Simulation summary

TiAs (Fm-3m) by PBEsol → electronic density of states near the Fermi level (within about 0.2 eV) 0.744 states/eV per atom, mean Fermi velocity ⟨vF⟩ 4.514 10⁵ m/s, Hill shear modulus 67.90 GPa, polycrystalline Young's modulus (Hill) 173.2 GPa, C11 308.2 GPa, C12 38.68 GPa
VPtTe4 (P2/m), at 8 GPa by rev-vdW-DF2 → electronic density of states near the Fermi level (within about 0.2 eV) 0.542 states/eV per atom, spin polarisation of the electronic states near the Fermi level 36.20 %, maximum site-projected spin moment 1.450 μ_B
hexagonal InAgBa6 (P-6m2, No. 187), at 0.5 GPa by r2SCAN+SOC → electronic density of states near the Fermi level (within about 0.2 eV) 1.292 states/eV per atom
GeInSbSe4 (I-4m2) by PBE (remark: doubtful) → electronic density of states near the Fermi level (within about 0.2 eV) 0.145 states/eV per atom
tetragonal InPdAu2 (P4/mmm, No. 123) by PBEsol → electronic density of states near the Fermi level (within about 0.2 eV) 0.423 states/eV per atom, mean Fermi velocity ⟨vF⟩ 7.042 10⁵ m/s
orthorhombic Bi2AuSb2 (Aea2, No. 41), on the lattice of AuSn2Sb2 by PBEsol+D3(BJ) (remark: doubtful) → electronic density of states near the Fermi level (within about 0.2 eV) 0.472 states/eV per atom
tetragonal NbFePb2O6 (P4/mmm, No. 123), +0.8% biaxial strain in the (001) plane by SCAN → electronic density of states near the Fermi level (within about 0.2 eV) 0.106 states/eV per atom, spin polarisation of the electronic states near the Fermi level -58.35 %, maximum site-projected spin moment 4.105 μ_B; vs experiment: unstrained PbFe0.5Nb0.5O3 (alloy, rhombohedral perovskite, R3): ordered moment = 2.55 μB (polycrystal, for Fe, 4.2 K, neutron diffraction)
trigonal ordered Ga0.5In0.5Sb (P3m1, No. 156), +2% biaxial strain in the (0001) plane by r²SCAN → electronic density of states near the Fermi level (within about 0.2 eV) 0.020 states/eV per atom
orthorhombic CoIrRuTa (Pmmm, No. 47) by PBE → electronic density of states near the Fermi level (within about 0.2 eV) 0.846 states/eV per atom, mean Fermi velocity ⟨vF⟩ 3.866 10⁵ m/s
B2 GaCo by PBEsol → electronic density of states near the Fermi level (within about 0.2 eV) 0.599 states/eV per atom, mean Fermi velocity ⟨vF⟩ 2.742 10⁵ m/s
hexagonal TaFeP2Cl2 (P-6m2, No. 187) by PBE+D3(BJ) → electronic density of states near the Fermi level (within about 0.2 eV) 0.445 states/eV per atom, spin polarisation of the electronic states near the Fermi level 15.11 %, maximum site-projected spin moment 0.662 μ_B
tetragonal Cu4KSe3 (P4/mmm, No. 123), +1.2% uniaxial strain along [100] by PBEsol → electronic density of states near the Fermi level (within about 0.2 eV) 0.395 states/eV per atom, E_strain 0.388 meV atom⁻¹, σ_uniaxial (tensile > 0) 0.607 GPa